First-principles data

We ran rMS-RPBEl on neutral antisite Ga on the As sublattice (Ga$_\text{As}$) (site 4 of 4) in Ga$_{3}$B$_{5}$N$_{4}$As$_{4}$ (Cm) (pure-element reservoirs, 32-atom supercell) (remark: doubtful: it includes the strain energy of another functional's geometry) and found that its E$_{form}$ is -0.09 eV.